Simulation summary

Q: What does r2SCAN meta-GGA give for the 10 non-hydroxyl O atoms (those within 4 Å of the defect) at interstitial H (charge -1; as a hydroxyl; nearest metals Ga at 2.5 Å, Zn at 2.5 Å, In at 2.6 Å, In at 2.6 Å and Zn at 3.3 Å) in a-InGaZnO4 model prepared by cooling at 3 K/ps (remark: not checked against measurements; a learned potential made the glass; it may ionize in a larger cell; metals trap two of the electrons, and in HSE06 such forms are almost never as stable as charge +1; without the cell's charged background, about 0.2 eV higher per unit of positive charge)?
A: The site-averaged initial-state O 1s CLBE shift relative to the same sites without the defect is -0.08 eV.